Relaxed structures from a DFT study of interstitial Mn inside the layer in free-standing monolayer 2H-MoSe2

They can include metastable forms and reference structures, such as a clean host or a free molecule. Learned potentials proposed many of the starting structures, and made any amorphous part.

A slab (MnMo36Se72, charge -1, net moment 2 μB), relaxed in r2SCAN+rVV10:
109
Lattice="19.822 0 0 -9.911 17.1663 0 0 0 19" pbc="T T F"
Se -1.668 4.996 7.745
Se -8.069 16.084 7.746
Se 4.783 16.114 7.74
Se 0.046 1.933 7.787
Se 16.47 1.95 7.807
Se 8.272 16.149 7.807
Se 3.333 1.876 7.858
Se 6.619 1.901 7.87
Se 9.897 1.906 7.868
Se 13.181 1.9 7.853
Se 1.64 4.809 7.859
Se 4.947 4.763 7.875
Se 8.251 4.767 7.875
Se 11.552 4.771 7.874
Se 14.851 4.811 7.854
Se 3.304 7.642 7.87
Se 6.603 7.623 7.875
Se 9.903 7.625 7.876
Se 13.205 7.643 7.873
Se -3.32 7.704 7.868
Se 0.01 7.707 7.863
Se -4.945 10.496 7.871
Se -1.649 10.517 7.87
Se 1.645 10.502 7.868
Se 4.947 10.479 7.869
Se 8.257 10.48 7.875
Se 11.569 10.475 7.873
Se -6.551 13.299 7.868
Se -3.279 13.34 7.87
Se -0.011 13.345 7.869
Se 3.262 13.312 7.863
Se 6.585 13.327 7.853
Se 9.942 13.317 7.855
Se -4.883 16.182 7.864
Se -1.645 16.2 7.868
Se 1.597 16.196 7.863
Mn 18.203 0.972 9.185
Mo 4.965 2.842 9.521
Mo 1.703 2.89 9.489
Mo 8.258 2.86 9.532
Mo 11.547 2.853 9.521
Mo 14.82 2.894 9.486
Mo -1.663 3.269 9.473
Mo 3.292 5.739 9.521
Mo 6.599 5.717 9.531
Mo 9.902 5.72 9.532
Mo 13.208 5.738 9.524
Mo -3.307 5.799 9.513
Mo -0.039 5.813 9.512
Mo -4.97 8.61 9.534
Mo -1.65 8.632 9.531
Mo 1.66 8.616 9.531
Mo 4.954 8.583 9.532
Mo 8.253 8.576 9.532
Mo 11.556 8.579 9.535
Mo -6.591 11.418 9.534
Mo -3.295 11.449 9.538
Mo 3.292 11.428 9.53
Mo 6.592 11.435 9.521
Mo 9.922 11.431 9.524
Mo -0.001 11.453 9.536
Mo 8.266 14.248 9.487
Mo -8.193 14.263 9.513
Mo -4.912 14.282 9.532
Mo -1.645 14.3 9.536
Mo 1.628 14.291 9.528
Mo 4.897 14.287 9.507
Mo -9.563 16.952 9.473
Mo 6.289 16.983 9.46
Mo -6.547 17.087 9.513
Mo 3.259 17.125 9.506
Mo -3.271 17.157 9.532
Mo -0.02 17.164 9.53
Se -0.02 1.896 11.026
Se 16.536 1.905 11.025
Se 8.266 16.229 11.025
Se 3.301 1.879 11.157
Se 6.609 1.905 11.187
Se 9.907 1.908 11.189
Se 13.216 1.902 11.159
Se 1.626 4.78 11.156
Se 4.937 4.757 11.174
Se 8.25 4.767 11.189
Se 11.561 4.764 11.178
Se 14.865 4.775 11.166
Se 3.302 7.632 11.187
Se 6.602 7.623 11.189
Se 9.902 7.624 11.191
Se 13.207 7.632 11.191
Se -3.317 7.681 11.186
Se 0.008 7.686 11.189
Se -4.948 10.494 11.201
Se -1.648 10.511 11.202
Se 1.65 10.501 11.199
Se 4.954 10.487 11.189
Se 8.255 10.491 11.178
Se 11.561 10.482 11.191
Se -6.568 13.314 11.187
Se -3.283 13.344 11.202
Se -0.003 13.35 11.199
Se 3.281 13.328 11.182
Se 9.917 13.347 11.166
Se 6.604 13.356 11.159
Se 4.833 16.142 11.247
Se -4.902 16.19 11.189
Se -1.643 16.206 11.199
Se 1.62 16.204 11.182
Se -1.665 4.944 11.259
Se -8.113 16.113 11.26

A slab (MnMo36Se72, charge -1, net moment 2 μB), relaxed in HSE06:
109
Lattice="19.6876 0 0 -9.8438 17.05 0 0 0 19" pbc="T T F"
Se 0.514 1.68 7.536
Se -7.918 15.896 7.843
Se 8.207 15.968 7.816
Se 16.148 2.012 7.874
Se 4.738 16.027 7.89
Se 3.448 1.851 7.97
Se 4.941 4.738 8.046
Se 1.63 4.786 7.962
Se -1.729 4.936 7.967
Se 3.279 7.593 8.034
Se 1.624 10.426 8.049
Se 4.909 10.401 8.04
Se 3.231 13.226 8.026
Se 6.53 13.214 7.982
Se 9.901 13.195 7.995
Se -4.793 16.046 8.036
Se 6.617 1.881 8.07
Se 9.822 1.899 8.097
Se 13.028 1.922 8.065
Se 8.206 4.738 8.099
Se 11.459 4.758 8.118
Se 14.713 4.828 8.111
Se -0.018 7.633 8.053
Se 6.566 7.573 8.069
Se 9.841 7.575 8.105
Se 13.106 7.601 8.123
Se -3.323 7.661 8.091
Se -4.906 10.416 8.102
Se -1.643 10.434 8.086
Se 8.209 10.397 8.055
Se 11.507 10.392 8.086
Se -6.47 13.175 8.053
Se -3.239 13.234 8.083
Se -0.009 13.252 8.071
Se -1.614 16.087 8.083
Se 1.582 16.096 8.058
Mn 18.203 1.185 8.606
Mo -9.514 16.847 9.41
Mo 1.719 2.828 9.489
Mo 6.343 16.951 9.491
Mo -8.121 14.156 9.647
Mo 4.886 14.201 9.628
Mo 8.216 14.167 9.574
Mo -6.474 16.978 9.619
Mo 4.96 2.826 9.686
Mo 14.662 2.882 9.701
Mo 17.796 3.217 9.692
Mo -0.033 5.71 9.655
Mo 3.26 5.684 9.658
Mo 6.55 5.686 9.723
Mo 1.646 8.54 9.695
Mo 4.914 8.52 9.701
Mo 8.19 8.528 9.729
Mo -1.652 8.557 9.737
Mo -6.542 11.345 9.745
Mo 0.006 11.368 9.728
Mo 3.273 11.354 9.693
Mo 6.55 11.363 9.674
Mo 9.854 11.36 9.696
Mo -4.872 14.179 9.72
Mo -1.622 14.198 9.741
Mo 1.63 14.198 9.706
Mo -3.239 17.037 9.727
Mo -0.009 17.047 9.741
Mo 3.243 17.029 9.674
Mo 8.198 2.841 9.751
Mo 11.439 2.846 9.752
Mo 9.821 5.692 9.763
Mo 13.089 5.718 9.774
Mo -3.31 5.803 9.751
Mo 11.468 8.535 9.764
Mo -4.939 8.562 9.773
Mo -3.266 11.368 9.755
Se -0.076 1.865 10.923
Se 8.26 16.185 11.019
Se 16.337 1.833 11.214
Se 3.24 1.871 11.239
Se 1.611 4.648 11.237
Se 4.879 4.727 11.334
Se 0.021 7.573 11.336
Se 3.267 7.554 11.336
Se 4.923 10.425 11.341
Se 8.188 10.449 11.347
Se 3.3 13.257 11.326
Se 6.583 13.303 11.269
Se 9.834 13.301 11.283
Se -8.127 16.067 11.292
Se -4.898 16.093 11.349
Se 4.91 16.076 11.308
Se 6.547 1.887 11.382
Se 9.823 1.887 11.407
Se 13.098 1.876 11.362
Se 8.168 4.742 11.398
Se 11.455 4.739 11.416
Se 14.749 4.751 11.385
Se 6.538 7.583 11.37
Se 9.812 7.595 11.405
Se 13.102 7.605 11.427
Se -3.29 7.65 11.423
Se -4.916 10.444 11.42
Se -1.617 10.43 11.398
Se 1.656 10.414 11.362
Se 11.465 10.444 11.391
Se -6.542 13.254 11.364
Se -3.258 13.261 11.4
Se 0.023 13.255 11.383
Se -1.627 16.092 11.397
Se 1.649 16.09 11.362
Se -1.642 4.898 11.464

A slab (MnMo36Se72, charge -1, net moment 2 μB), relaxed in HSE06:
109
Lattice="19.6876 0 0 -9.8438 17.05 0 0 0 19" pbc="T T F"
Se 15.894 1.68 7.534
Se 4.64 15.896 7.846
Se 8.203 15.967 7.82
Se 0.263 2.012 7.875
Se -8.016 16.028 7.894
Se 12.961 1.851 7.973
Se 14.781 4.788 7.965
Se -1.548 4.939 7.969
Se 13.131 7.594 8.039
Se 11.501 10.401 8.045
Se -6.509 13.226 8.031
Se 6.509 13.195 7.999
Se 9.88 13.213 7.986
Se 1.516 16.046 8.041
Se 3.383 1.922 8.069
Se 6.588 1.9 8.102
Se 9.792 1.882 8.075
Se 8.204 4.738 8.105
Se 11.469 4.739 8.051
Se 1.697 4.829 8.115
Se 4.951 4.759 8.124
Se -3.259 7.634 8.058
Se 3.304 7.601 8.129
Se 6.569 7.576 8.111
Se 9.844 7.573 8.074
Se 0.046 7.662 8.096
Se -4.902 10.426 8.055
Se -1.634 10.435 8.091
Se 1.629 10.417 8.108
Se 4.903 10.392 8.092
Se 8.202 10.397 8.061
Se -0.039 13.234 8.089
Se 3.192 13.175 8.058
Se -3.268 13.252 8.076
Se -4.86 16.096 8.063
Se -1.664 16.087 8.089
Mn 17.893 1.187 8.607
Mo 6.237 16.847 9.412
Mo 14.691 2.828 9.49
Mo -9.623 16.953 9.493
Mo -8.164 14.201 9.633
Mo 8.194 14.167 9.578
Mo 3.197 16.978 9.622
Mo 11.451 2.826 9.69
Mo 1.747 2.883 9.703
Mo -1.385 3.219 9.692
Mo -3.244 5.71 9.658
Mo 9.86 5.686 9.728
Mo 13.15 5.685 9.662
Mo -4.924 8.54 9.7
Mo 8.221 8.528 9.735
Mo 11.497 8.52 9.707
Mo -1.625 8.558 9.742
Mo -6.55 11.355 9.698
Mo -3.284 11.369 9.733
Mo 6.556 11.36 9.701
Mo 9.86 11.363 9.679
Mo -4.908 14.199 9.712
Mo -1.655 14.199 9.747
Mo 1.595 14.18 9.725
Mo 4.844 14.155 9.651
Mo -6.521 17.03 9.678
Mo -3.269 17.048 9.747
Mo -0.038 17.038 9.733
Mo 4.971 2.847 9.757
Mo 8.212 2.842 9.756
Mo 3.321 5.718 9.779
Mo 6.589 5.693 9.769
Mo 0.032 5.804 9.755
Mo 4.942 8.535 9.77
Mo 1.661 8.562 9.779
Mo 3.265 11.345 9.751
Mo -0.011 11.368 9.761
Se 16.487 1.865 10.922
Se 8.15 16.185 11.023
Se 0.071 1.834 11.216
Se 13.171 1.872 11.242
Se 14.8 4.647 11.24
Se 11.532 4.727 11.338
Se -3.299 7.572 11.341
Se 13.143 7.553 11.341
Se 11.487 10.425 11.346
Se -6.578 13.257 11.331
Se 6.576 13.302 11.287
Se 9.827 13.304 11.274
Se -8.189 16.077 11.31
Se 4.851 16.068 11.294
Se 3.311 1.877 11.366
Se 6.586 1.887 11.413
Se 9.863 1.887 11.387
Se 4.955 4.739 11.421
Se 8.242 4.742 11.404
Se 1.66 4.751 11.389
Se 0.013 7.65 11.428
Se 3.308 7.605 11.432
Se 6.599 7.595 11.411
Se 9.873 7.583 11.376
Se -4.933 10.414 11.367
Se -1.661 10.43 11.404
Se 1.638 10.444 11.426
Se 4.945 10.444 11.397
Se 8.223 10.449 11.353
Se -3.301 13.256 11.388
Se -0.019 13.261 11.405
Se 3.265 13.255 11.369
Se -4.928 16.091 11.367
Se -1.65 16.092 11.403
Se 1.621 16.093 11.354
Se -1.635 4.897 11.466

A slab (MnMo36Se72, charge -2, net moment 1 μB), relaxed in r2SCAN+rVV10:
109
Lattice="19.822 0 0 -9.911 17.1663 0 0 0 19" pbc="T T F"
Se 0.091 2.327 7.545
Se 7.941 15.924 7.545
Se 13.19 1.888 7.845
Se 16.53 1.901 7.777
Se 14.871 4.799 7.845
Se -1.653 4.99 7.758
Se 4.763 16.102 7.759
Se 3.34 1.874 7.93
Se 6.613 1.902 7.931
Se 9.895 1.899 7.905
Se 4.968 4.771 7.933
Se 8.26 4.768 7.926
Se 11.561 4.77 7.895
Se 1.699 4.869 7.893
Se 6.609 7.629 7.942
Se 9.912 7.629 7.926
Se 13.214 7.647 7.905
Se -3.31 7.703 7.89
Se 0.015 7.712 7.898
Se 3.316 7.657 7.932
Se -4.951 10.509 7.922
Se -1.657 10.521 7.922
Se 1.639 10.498 7.929
Se 4.938 10.466 7.933
Se 8.263 10.478 7.934
Se 11.57 10.488 7.931
Se -0.028 13.341 7.922
Se 3.24 13.297 7.898
Se 6.544 13.261 7.894
Se 9.958 13.337 7.93
Se -3.305 13.352 7.937
Se -1.666 16.199 7.921
Se 1.585 16.182 7.89
Se -6.585 13.341 7.951
Se -8.207 16.182 7.981
Se -4.936 16.198 7.951
Mn 18.623 0.692 8.509
Mo -1.611 3.118 9.36
Mo 6.406 17.003 9.36
Mo 11.57 2.848 9.534
Mo 1.68 2.921 9.494
Mo 14.876 2.855 9.454
Mo 13.23 5.722 9.534
Mo -3.291 5.778 9.509
Mo -0.013 5.801 9.523
Mo 4.88 14.277 9.523
Mo 8.221 14.25 9.494
Mo 3.262 17.127 9.509
Mo 4.968 2.86 9.585
Mo 8.268 2.859 9.579
Mo 6.617 5.72 9.591
Mo 9.922 5.716 9.572
Mo 3.322 5.759 9.582
Mo -4.957 8.602 9.567
Mo -1.651 8.619 9.568
Mo 1.655 8.608 9.588
Mo 4.955 8.583 9.602
Mo 8.265 8.576 9.591
Mo 11.569 8.576 9.579
Mo -6.591 11.427 9.592
Mo -3.301 11.449 9.593
Mo 3.284 11.429 9.588
Mo 6.585 11.41 9.582
Mo 9.918 11.434 9.586
Mo -0.01 11.45 9.591
Mo -8.211 14.277 9.628
Mo -4.931 14.291 9.613
Mo -1.655 14.301 9.593
Mo 1.621 14.287 9.568
Mo -6.559 17.139 9.628
Mo -3.281 17.161 9.592
Mo -0.017 17.158 9.567
Mo -9.706 17.048 9.761
Se 16.603 1.858 10.962
Se 13.267 1.895 11.145
Se -0.023 1.996 11.089
Se 14.903 4.729 11.145
Se 8.171 16.188 11.089
Se 3.275 1.936 11.216
Se 6.618 1.911 11.243
Se 9.938 1.906 11.216
Se 11.597 4.749 11.198
Se -1.655 4.827 11.185
Se 1.636 4.789 11.183
Se 4.957 4.769 11.242
Se 8.278 4.763 11.237
Se -3.306 7.635 11.208
Se 9.925 7.616 11.237
Se 13.229 7.606 11.216
Se -0.007 7.652 11.226
Se -4.948 10.479 11.248
Se -1.655 10.494 11.249
Se 8.259 10.489 11.242
Se 11.565 10.479 11.243
Se 3.281 13.346 11.226
Se -0.005 13.352 11.249
Se 6.581 13.355 11.183
Se 9.872 13.362 11.216
Se -1.638 16.212 11.248
Se 1.645 16.212 11.208
Se 4.903 16.186 11.185
Se 3.299 7.639 11.256
Se 6.616 7.624 11.252
Se 1.64 10.498 11.254
Se 4.944 10.49 11.256
Se -6.576 13.309 11.268
Se -3.288 13.342 11.264
Se -4.903 16.207 11.268
Se -8.051 16.092 11.455

A slab (MnMo36Se72, charge -2, net moment 3 μB), relaxed in r2SCAN+rVV10:
109
Lattice="19.822 0 0 -9.911 17.1663 0 0 0 19" pbc="T T F"
Se 7.863 15.947 7.539
Se 16.465 1.94 7.819
Se -1.628 4.957 7.849
Se 4.666 16.085 7.802
Se 13.157 1.883 7.949
Se 0.17 2.073 7.854
Se 14.86 4.805 7.934
Se 6.503 13.261 7.92
Se 9.955 13.357 7.918
Se -8.071 16.2 7.924
Se 9.885 1.898 8.023
Se 1.707 4.842 8.006
Se 8.258 4.767 8.038
Se 11.552 4.767 7.992
Se 3.318 7.649 8.029
Se 6.607 7.626 8.029
Se 9.908 7.629 8.001
Se 13.21 7.646 7.978
Se -3.306 7.69 7.971
Se 0.021 7.688 7.999
Se -4.942 10.507 7.986
Se -1.652 10.509 8.006
Se 1.63 10.484 8.015
Se 4.925 10.464 8.003
Se 8.254 10.483 7.983
Se 11.576 10.493 7.972
Se -3.286 13.347 8.022
Se -0.037 13.334 8.018
Se 3.204 13.283 7.978
Se -6.555 13.352 8.002
Se -4.864 16.198 8.026
Se -1.658 16.199 8.038
Se 1.547 16.178 7.994
Se 3.375 1.886 8.077
Se 6.624 1.906 8.061
Se 4.975 4.769 8.052
Mn 18.333 0.699 8.727
Mo 6.267 16.98 9.418
Mo 14.846 2.867 9.546
Mo -1.632 3.126 9.493
Mo 8.216 14.262 9.463
Mo 11.559 2.852 9.643
Mo 13.222 5.731 9.62
Mo -3.283 5.766 9.59
Mo -0.006 5.782 9.633
Mo -4.962 8.604 9.637
Mo 11.564 8.594 9.642
Mo -6.595 11.435 9.64
Mo 6.58 11.432 9.631
Mo 9.922 11.466 9.607
Mo -8.221 14.329 9.621
Mo 4.854 14.278 9.579
Mo 3.228 17.104 9.61
Mo 0.508 0.078 9.699
Mo 4.994 2.871 9.719
Mo 8.275 2.864 9.702
Mo 1.705 2.956 9.666
Mo 6.62 5.733 9.699
Mo 9.924 5.73 9.667
Mo 3.329 5.764 9.693
Mo -1.653 8.61 9.653
Mo 1.656 8.604 9.682
Mo 4.961 8.596 9.686
Mo 8.268 8.593 9.66
Mo -3.302 11.44 9.67
Mo -0.013 11.439 9.682
Mo 3.276 11.421 9.668
Mo -4.91 14.3 9.687
Mo -1.653 14.291 9.697
Mo 1.605 14.28 9.667
Mo -6.482 17.076 9.716
Mo -3.262 17.153 9.717
Mo -0.023 17.155 9.689
Se 8.302 16.311 10.912
Se 16.563 1.831 11.029
Se 13.253 1.891 11.247
Se -0.015 2.041 11.226
Se 14.894 4.738 11.234
Se 6.609 13.401 11.207
Se 9.855 13.418 11.208
Se 3.317 1.899 11.336
Se 9.942 1.91 11.338
Se -1.667 4.834 11.298
Se 1.652 4.826 11.328
Se 8.287 4.785 11.344
Se 11.597 4.765 11.296
Se -3.317 7.633 11.283
Se 9.927 7.647 11.313
Se 13.218 7.627 11.289
Se -0.01 7.65 11.317
Se 6.628 7.655 11.339
Se -4.966 10.485 11.312
Se -1.663 10.483 11.333
Se 1.641 10.493 11.344
Se 4.961 10.512 11.328
Se 8.272 10.53 11.283
Se 11.551 10.514 11.287
Se -6.612 13.333 11.293
Se 3.282 13.334 11.304
Se 1.631 16.194 11.324
Se 4.874 16.154 11.285
Se 6.636 1.911 11.372
Se 4.967 4.789 11.361
Se 3.311 7.659 11.351
Se -3.296 13.323 11.351
Se -0.009 13.333 11.351
Se -4.868 16.172 11.393
Se -1.629 16.193 11.369
Se -8.103 16.113 11.461

A slab (MnMo36Se72, charge -2, net moment 3 μB), relaxed in r2SCAN+rVV10:
109
Lattice="19.822 0 0 -9.911 17.1663 0 0 0 19" pbc="T T F"
Se -1.661 5.007 7.741
Se -8.057 16.082 7.741
Se 4.758 16.097 7.733
Se 16.447 1.944 7.779
Se 0.072 1.951 7.751
Se 8.256 16.13 7.78
Se 3.343 1.88 7.865
Se 6.622 1.9 7.888
Se 9.896 1.903 7.886
Se 13.174 1.889 7.863
Se 1.65 4.814 7.865
Se 4.954 4.766 7.889
Se 8.257 4.767 7.894
Se 11.56 4.77 7.888
Se 14.865 4.818 7.868
Se 3.306 7.643 7.887
Se 6.607 7.626 7.894
Se 9.91 7.627 7.895
Se 13.212 7.645 7.889
Se -3.315 7.714 7.879
Se 0.011 7.708 7.881
Se -4.94 10.498 7.89
Se -1.649 10.518 7.888
Se 1.642 10.499 7.886
Se 4.945 10.477 7.885
Se 8.261 10.484 7.888
Se 11.576 10.478 7.89
Se -6.538 13.297 7.879
Se -3.277 13.338 7.888
Se -0.018 13.339 7.888
Se 3.247 13.303 7.878
Se 6.573 13.322 7.863
Se 9.955 13.322 7.869
Se -4.881 16.181 7.882
Se -1.648 16.197 7.886
Se 1.582 16.185 7.878
Mn 18.204 0.971 9.063
Mo 6.27 16.969 9.443
Mo 4.968 2.846 9.534
Mo 1.71 2.894 9.49
Mo 8.26 2.859 9.548
Mo 11.546 2.853 9.532
Mo 14.821 2.886 9.486
Mo -1.676 3.277 9.461
Mo 3.299 5.738 9.534
Mo 6.604 5.718 9.547
Mo 9.911 5.718 9.547
Mo 13.214 5.739 9.535
Mo -3.278 5.816 9.522
Mo -0.035 5.805 9.52
Mo -1.651 8.634 9.548
Mo 1.661 8.614 9.549
Mo 4.956 8.582 9.548
Mo 8.258 8.582 9.547
Mo 3.287 11.422 9.547
Mo 6.594 11.431 9.532
Mo 9.927 11.432 9.535
Mo -8.163 14.278 9.522
Mo -4.91 14.278 9.549
Mo 1.618 14.284 9.545
Mo 4.877 14.289 9.514
Mo 8.26 14.25 9.486
Mo -9.563 16.931 9.463
Mo -6.553 17.092 9.521
Mo 3.252 17.104 9.514
Mo -3.271 17.156 9.549
Mo -0.026 17.16 9.547
Mo -4.962 8.613 9.551
Mo 11.565 8.582 9.55
Mo -6.584 11.42 9.551
Mo -3.292 11.449 9.557
Mo -0.003 11.449 9.556
Mo -1.648 14.297 9.556
Se -0.029 1.887 10.992
Se 16.54 1.888 11.001
Se 8.254 16.237 11.002
Se 3.297 1.882 11.164
Se 6.608 1.905 11.203
Se 9.911 1.907 11.202
Se 13.222 1.891 11.16
Se 1.629 4.774 11.164
Se 4.941 4.758 11.189
Se 8.257 4.767 11.203
Se 11.572 4.761 11.19
Se 14.884 4.772 11.164
Se 3.304 7.629 11.203
Se 6.607 7.625 11.203
Se 9.909 7.626 11.203
Se 13.215 7.629 11.204
Se -3.311 7.682 11.204
Se 0.009 7.677 11.2
Se -4.945 10.494 11.219
Se -1.648 10.508 11.222
Se 1.649 10.496 11.217
Se 4.957 10.488 11.202
Se 8.259 10.5 11.19
Se 11.564 10.488 11.204
Se -6.564 13.315 11.205
Se -3.284 13.344 11.222
Se -0.007 13.346 11.219
Se 3.275 13.324 11.196
Se 6.598 13.362 11.16
Se 9.925 13.361 11.164
Se -4.909 16.194 11.2
Se -1.647 16.205 11.217
Se 1.615 16.199 11.196
Se -1.658 4.932 11.265
Se -8.119 16.122 11.267
Se 4.831 16.139 11.25

A slab (MnMo36Se72, charge -2, net moment 5 μB), relaxed in r2SCAN+rVV10:
109
Lattice="19.822 0 0 -9.911 17.1663 0 0 0 19" pbc="T T F"
Se -1.649 5.005 7.735
Se -8.052 16.095 7.735
Se 4.753 16.095 7.735
Se 0.056 1.938 7.814
Se 16.466 1.939 7.813
Se 8.262 16.151 7.814
Se 3.342 1.884 7.865
Se 6.623 1.903 7.878
Se 9.899 1.903 7.878
Se 13.18 1.884 7.865
Se 1.651 4.812 7.865
Se 4.958 4.769 7.88
Se 8.261 4.77 7.884
Se 11.565 4.769 7.88
Se 14.871 4.812 7.865
Se 3.309 7.644 7.878
Se 6.61 7.63 7.884
Se 9.913 7.63 7.884
Se 13.214 7.644 7.878
Se -3.313 7.71 7.871
Se 0.014 7.71 7.871
Se -4.94 10.499 7.877
Se -1.649 10.517 7.876
Se 1.641 10.498 7.877
Se 4.947 10.481 7.878
Se 8.261 10.491 7.881
Se 11.576 10.481 7.878
Se -6.542 13.302 7.871
Se -3.279 13.339 7.876
Se -0.02 13.339 7.876
Se 3.243 13.302 7.871
Se 6.571 13.333 7.865
Se 9.952 13.332 7.865
Se -4.878 16.183 7.871
Se -1.649 16.198 7.877
Se 1.579 16.183 7.871
Mn 18.172 0.954 9.184
Mo 1.702 2.889 9.492
Mo 4.974 2.852 9.527
Mo 8.261 2.86 9.539
Mo 11.549 2.852 9.527
Mo 14.821 2.889 9.492
Mo -1.65 3.287 9.467
Mo 3.306 5.741 9.527
Mo 6.607 5.721 9.537
Mo 9.915 5.721 9.537
Mo 13.217 5.741 9.527
Mo -3.268 5.813 9.516
Mo -0.031 5.813 9.516
Mo -4.962 8.614 9.539
Mo -1.649 8.635 9.537
Mo 1.663 8.614 9.539
Mo 4.956 8.584 9.539
Mo 8.261 8.586 9.537
Mo 11.566 8.584 9.539
Mo -6.583 11.422 9.539
Mo -3.293 11.449 9.544
Mo -0.006 11.449 9.544
Mo 3.284 11.422 9.539
Mo 6.593 11.436 9.527
Mo 9.929 11.435 9.527
Mo -8.162 14.29 9.516
Mo -4.908 14.28 9.537
Mo -1.649 14.297 9.544
Mo 1.61 14.28 9.537
Mo 4.863 14.289 9.516
Mo 8.262 14.25 9.492
Mo -9.54 16.954 9.467
Mo 6.241 16.954 9.467
Mo -6.543 17.092 9.515
Mo 3.244 17.093 9.516
Mo -3.271 17.159 9.539
Mo -0.028 17.159 9.539
Se -0.019 1.896 11.018
Se 16.542 1.896 11.018
Se 8.262 16.237 11.018
Se 3.306 1.886 11.159
Se 6.612 1.907 11.194
Se 9.911 1.907 11.194
Se 13.216 1.887 11.16
Se 1.636 4.78 11.159
Se 4.947 4.763 11.181
Se 8.261 4.77 11.192
Se 11.575 4.763 11.182
Se 14.887 4.78 11.16
Se 3.307 7.633 11.194
Se 6.61 7.629 11.192
Se 9.912 7.629 11.192
Se 13.216 7.633 11.194
Se -3.31 7.685 11.192
Se 0.011 7.685 11.192
Se -4.945 10.496 11.207
Se -1.649 10.509 11.21
Se 1.646 10.496 11.206
Se 4.956 10.489 11.194
Se 8.261 10.503 11.182
Se 11.567 10.489 11.194
Se -6.562 13.317 11.192
Se -3.285 13.343 11.21
Se -0.014 13.343 11.21
Se 3.263 13.317 11.192
Se 6.591 13.362 11.159
Se 9.932 13.362 11.16
Se -4.901 16.193 11.192
Se -1.65 16.204 11.206
Se 1.602 16.193 11.192
Se -1.649 4.946 11.265
Se -8.104 16.125 11.265
Se 4.805 16.125 11.265

A slab (MnMo36Se72, charge -2, net moment 3 μB), relaxed in HSE06:
109
Lattice="19.6876 0 0 -9.8438 17.05 0 0 0 19" pbc="T T F"
Se 7.781 15.779 7.524
Se 16.317 1.954 7.817
Se 4.612 15.961 7.814
Se 0.196 2.104 7.868
Se -1.62 4.955 7.862
Se 6.446 13.144 7.947
Se 9.889 13.246 7.94
Se -7.994 16.077 7.941
Se 13.046 1.867 7.972
Se 11.46 4.734 8.028
Se 1.703 4.83 8.036
Se 14.743 4.784 7.955
Se -3.29 7.65 7.996
Se 0.022 7.647 8.031
Se 9.831 7.57 8.042
Se 13.111 7.595 8.011
Se -4.91 10.434 8.019
Se -1.64 10.438 8.04
Se 4.886 10.383 8.046
Se 8.192 10.4 8.024
Se 11.495 10.412 8.006
Se 3.175 13.182 8.012
Se -6.505 13.253 8.033
Se 1.525 16.061 8.026
Se 3.352 1.86 8.126
Se 6.574 1.889 8.105
Se 9.806 1.882 8.061
Se 4.936 4.732 8.101
Se 8.192 4.729 8.084
Se 3.296 7.6 8.075
Se 6.556 7.567 8.077
Se 1.618 10.411 8.056
Se -3.258 13.249 8.056
Se -0.039 13.238 8.055
Se -4.813 16.074 8.056
Se -1.646 16.085 8.079
Mn 18.211 0.692 8.638
Mo 6.215 16.864 9.401
Mo 14.73 2.849 9.55
Mo -1.633 3.118 9.478
Mo 8.157 14.144 9.468
Mo -3.273 5.735 9.6
Mo 13.124 5.693 9.643
Mo 9.855 11.381 9.633
Mo -8.17 14.221 9.635
Mo 4.819 14.173 9.595
Mo 3.199 16.986 9.624
Mo 0.566 0.095 9.72
Mo 8.214 2.838 9.739
Mo 11.472 2.829 9.668
Mo 1.692 2.962 9.689
Mo 3.302 5.731 9.731
Mo 6.57 5.69 9.74
Mo 9.849 5.686 9.701
Mo -0.009 5.754 9.652
Mo -4.933 8.544 9.661
Mo 1.642 8.546 9.717
Mo 4.924 8.535 9.727
Mo 8.208 8.528 9.697
Mo 11.479 8.531 9.671
Mo -1.646 8.552 9.678
Mo -6.553 11.35 9.665
Mo 3.253 11.34 9.702
Mo 6.529 11.346 9.663
Mo -3.279 11.358 9.698
Mo -0.014 11.359 9.714
Mo -4.868 14.193 9.714
Mo -1.64 14.186 9.728
Mo 1.592 14.178 9.694
Mo -6.417 16.925 9.742
Mo -0.023 17.036 9.719
Mo 4.957 2.844 9.757
Mo -3.239 17.029 9.751
Se 8.259 16.21 10.874
Se 16.451 1.812 11.003
Se -0.044 2.04 11.212
Se 14.79 4.7 11.239
Se 6.566 13.314 11.218
Se 9.78 13.326 11.215
Se 3.278 1.866 11.347
Se 13.165 1.874 11.254
Se 11.517 4.728 11.316
Se -1.668 4.796 11.29
Se -3.3 7.577 11.297
Se -0.019 7.597 11.338
Se 9.858 7.59 11.341
Se 13.126 7.571 11.308
Se -4.936 10.41 11.332
Se 11.471 10.439 11.307
Se 8.216 10.457 11.307
Se -6.572 13.237 11.305
Se 3.264 13.247 11.324
Se 4.853 16.05 11.278
Se 1.627 16.082 11.341
Se 6.587 1.89 11.403
Se 9.875 1.893 11.364
Se 8.228 4.746 11.376
Se 1.629 4.804 11.355
Se 4.925 4.75 11.393
Se 3.284 7.609 11.384
Se 6.581 7.599 11.372
Se -1.655 10.408 11.356
Se 1.627 10.421 11.372
Se 4.924 10.441 11.359
Se -3.272 13.224 11.375
Se -0.006 13.24 11.375
Se -4.825 16.043 11.423
Se -1.614 16.077 11.394
Se -8.043 15.986 11.476
